According to HISS, O2 as a molecular interstitial in an amorphous oxide with cation composition Ga:Zn = 1:2 (remark: a learned potential made the glass; not checked against measurements, and a related check on crystals missed) has a standard deviation over sites beside voids of the effective correlation energy U of 0.30 eV.

According to HISS, O2 as a molecular interstitial in an amorphous oxide with cation composition Ga:Zn = 2:1 (remark: a learned potential made the glass; not checked against measurements, and a related check on crystals missed) has a standard deviation over sites beside voids of the effective correlation energy U of 0.61 eV.